Formula & Space group & Case & Theory & Electron affinity [eV] \\
\hline
SrTaF7 & P21/m & (010) surface, 14.4 Å film & HSE12s & 3.4 \\
Ag$_{2}$RbCl$_{3}$ (010) & Immm & 8.2 Å thin film & DFT (PBEsol) & 3.5 \\